{"compound": "Co2Ge", "space_group": "Pnma, No. 62", "method": "GGA-PBE", "net spin moment [μB/atom]": 0.29}
{"compound": "Cr2Mg3O7", "space_group": "Cmcm, No. 63", "method": "PBE+U", "net spin moment [μB/atom]": 0.33}